Simulation summary

compound & symmetry & case & functional & remark & result \\
\hline
monazite-type yttrium orthophosphate & - & - & DFT-r2SCAN & - & rms displacement along one axis at 298 K (Y) 0.069 Å; rms displacement along one axis at 298 K (P) 0.062 Å; rms displacement along one axis at 298 K (O) 0.085 Å \\
Li6WN4 (lithium nitridotungstate) & P42/nmc & electrons & r2SCAN + spin-orbit coupling & - & Seebeck coefficient at 300 K (doping 1e+18 per cm³) -640 μV/K; Seebeck coefficient at 300 K (doping 1e+19 per cm³) -442 μV/K; Seebeck coefficient at 300 K (doping 1e+20 per cm³) -249 μV/K; Seebeck coefficient at 300 K (doping 1e+21 per cm³) -98 μV/K \\
Ca10Si3O12(SO4)3F2 & P-6 & - & DFT-r2SCAN & has imaginary modes & electronic permittivity 2.78; ionic permittivity 7.37; refractive index 1.67; birefringence 0.007; reflectance below the gap 0.063; electronic polarisability 47.2 Å³ per formula unit \\
α-cobalt(II) pyrophosphate & - & - & r2SCAN+U & - & highest phonon frequency 1235 cm-1; highest longitudinal phonon frequency at gamma 1233 cm-1; mean phonon frequency 487 cm-1; Debye temperature of the mean phonon frequency 934 K; widest phonon gap 189 cm-1; zero point energy 90.6 meV/atom \\